Calculated properties

Within LDA, AlScCd<sub>4</sub>O<sub>7</sub> in P6<sub>3</sub>/mmc, hexagonal (remark: doubtful: the gap is so narrow that the bands may be inverted) is found to have a hole effective mass (harmonic mean over directions) of 4.395 mₑ.